Calculated properties

TM predicts that SrLaAl2Si2 (P-3m1) has a DOS within ~0.2 eV of EF of 0.395 states/eV per atom. DFT (LDA) gives Mo4TeSSe6 (Cm) (remark: doubtful: it includes the strain energy of another functional's geometry) a formation enthalpy of -0.7 eV/atom. DFT-PBEsol gives Hg4CdS3Se2 (I4mm) a DOS within ~0.2 eV of EF of 0.411 states/eV per atom. DFT-HSE06 predicts that Ti4IrCu3 (P4mm) has a formation enthalpy of -0.3 eV/atom. DFT-HSE06 predicts that Cu2CdGeSeTe3 (Cm) has an atomic volume of 27 Å³/atom. DFT-r2SCAN predicts that ZrTa2N (P4/nmm) has an a-axis length of 3.323 Å, a unit-cell parameter c of 11.15 Å, a ρ_calc of 12.60 g/cc and a mean nearest-neighbor separation of 2.306 Å. DFT-r2SCAN gives NaPtO6I (P312) a CBM effective mass of 1.67 m_0. DFT-PBEsol predicts that Mg6ZnAl (Pm-3) has a ρ(300 K) of 12 μΩ cm. DFT (LDA) predicts that CdI2-type SiS2 (P-3m1) (-1% uniaxial strain along [11-20]) has a calculated direct band gap of 1.859 eV. PBEsol0 predicts that thortveitite-type manganese(II) pyroarsenate (remark: not the ground state) has a calculated band gap of 3.0 eV. DFT-r2SCAN predicts that GeSi3 (Cc) (ε_[100] = +3%, uniaxial) has a maximum distance from Si to its first-shell neighbors of 2.464 Å and a mean ε_trans of -0.527 %. DFT-r2SCAN gives ZrCu2Al (P63/mmc) an atomic volume of 15 Å³/atom. DFT-HSE06 gives In3AlP2As2 (Amm2) (+1.5% [001] uniaxial strain, lateral dimensions fixed) a mean nearest-neighbor separation of 2.510 Å, a minimum first-shell coordination distance d_min of P of 2.467 Å and a maximum distance from P to its first-shell neighbors of 2.605 Å. DFT-PBEsol gives HfPdCuGa2 (I-4m2) (on the lattice of HfPdCuSi2) a lowest zone-centre optic mode frequency (negative when imaginary) of 105.8 cm^-1. HSE06+D3(BJ) predicts that antimony tribromide (P-1) (at 1 GPa) has a calculated direct band gap of 3.254 eV. DFT-r2SCAN predicts that Al4P3As (P-4m2) (+2% biaxial strain in the (001) plane) has an a-axis length of 3.984 Å, a unit-cell parameter c of 10.82 Å, a ρ_calc of 2.667 g/cc, a mean nearest-neighbor separation of 2.401 Å, a minimum first-shell coordination distance d_min of P of 2.393 Å and a maximum distance from P to its first-shell neighbors of 2.395 Å.